[r²SCAN] Pd2ZnIn2 (P-3m1, no. 164): modulus of rigidity = 41.0 GPa, modulus of elasticity = 110 GPa, Poisson ratio = 0.34, density ρ = 9.16 g/cm³, hydrostatic bulk modulus = 112 GPa, universal elastic anisotropy index = 0.53
[r²SCAN] BaHg (Pm-3m, no. 221): modulus of rigidity = 14.7 GPa, modulus of elasticity = 37.4 GPa, Poisson ratio = 0.27, density ρ = 7.77 g/cm³, hydrostatic bulk modulus = 26.9 GPa, universal elastic anisotropy index = 0.05
[r²SCAN] MgPd2Pt4 (C2/m): modulus of rigidity = 69.8 GPa, modulus of elasticity = 188 GPa, Poisson ratio = 0.35, density ρ = 15.9 g/cm³, hydrostatic bulk modulus = 205 GPa, universal elastic anisotropy index = 0.84
[r²SCAN] YScAl2 (P4/mmm): modulus of rigidity = 41.0 GPa, modulus of elasticity = 103 GPa, Poisson ratio = 0.26, density ρ = 3.67 g/cm³, hydrostatic bulk modulus = 72.7 GPa, universal elastic anisotropy index = 5.0
[r²SCAN] Ta8Nb (I4/mmm, no. 139): modulus of rigidity = 62.5 GPa, modulus of elasticity = 170 GPa, Poisson ratio = 0.36, density ρ = 15.8 g/cm³, hydrostatic bulk modulus = 200 GPa, universal elastic anisotropy index = 0.06
[r²SCAN] half-Heusler TiCoAs (F-43m, no. 216): modulus of rigidity = 100 GPa, modulus of elasticity = 253 GPa, Poisson ratio = 0.26, density ρ = 7.00 g/cm³, hydrostatic bulk modulus = 177 GPa, universal elastic anisotropy index = 0.01
[r²SCAN] La4Ge3Si (Pmm2, no. 25): modulus of rigidity = 42.4 GPa, modulus of elasticity = 105 GPa, Poisson ratio = 0.24, density ρ = 6.22 g/cm³, hydrostatic bulk modulus = 67.5 GPa, universal elastic anisotropy index = 0.53
[r²SCAN+rVV10] AgIn4GaSe8 (P-42m): modulus of rigidity = 15.6 GPa, modulus of elasticity = 40.5 GPa, Poisson ratio = 0.30, density ρ = 5.44 g/cm³, hydrostatic bulk modulus = 33.5 GPa, universal elastic anisotropy index = 0.88